First-principles data

Calculations on the point defect C_i^{0} in La4IrPdTe2 (#10) (32-atom cell) with r2SCAN+SOC yield a density of states within about 0.4 eV of the Fermi energy of 0.548 states/eV per atom. Calculations on a neutral C vacancy (site 2 of 4) in HfTa5C6 (P4/mmm) (48-atom cell, from the pure elements) with r2SCAN+SOC (remark: doubtful: it includes the strain energy of another functional's geometry) yield a formation enthalpy of 0.98 eV.